Q: What does revTPSS give for lautite (CuAsS) (No. 62) (biaxially strained by -1% in the (001) plane)?
A: The DOS within ~0.4 eV of EF is 0.086 states/eV per atom.

Task: estimate the LDA result for cobalt triphosphide skutterudite (biaxially strained by +1.5% in the (111) plane) (remark: doubtful).
Answer: DOS within ~0.4 eV of EF 0.059 states/eV per atom